First-principles data

r2SCAN run on Zr4Fe2In5 [P2/m] finished: plasma energy = 3.08 eV, √⟨v_F²⟩ = 4.08 ×10⁵ m/s, figure of merit ρ0λ = 23.0 ×10⁻¹⁶ Ω m², smallest intraband plasma frequency = 2.17 eV, Drude plasma energy (maximum over directions) = 4.09 eV, ρλ along the most favorable axis = 14.1 ×10⁻¹⁶ Ω m²
r2SCAN run on Sn4Ag3 [#12] finished: plasma energy = 6.98 eV, √⟨v_F²⟩ = 10.6 ×10⁵ m/s, figure of merit ρ0λ = 11.3 ×10⁻¹⁶ Ω m², smallest intraband plasma frequency = 6.71 eV, Drude plasma energy (maximum over directions) = 7.12 eV, ρλ along the most favorable axis = 10.9 ×10⁻¹⁶ Ω m²